Simulation summary

Crystal; Symmetry; Case; Functional; Calculated bandgap [eV]
V5Se2; I4/mmm; strained +4.5% in shear between [100] and [001]; HSE12; 0.00
SrLaF5; P4/mmm; -; PBEsol+SOC; 5.50